Computed values

Within r²SCAN+rVV10, ThPo in P6_3/mmc is found to have an average volume per atom of 33.3 Å^3/atom.